Simulation summary

Al solute at the Σ13 (320)/[001] symmetrical tilt grain boundary of fcc Cu, one solute atom per 0.69 nm² by DFT (r2SCAN) (remark: this method missed its lab check) → impurity segregation energy from substitutional solution in bulk copper, energetically most favourable site (negative if bound) -0.21 eV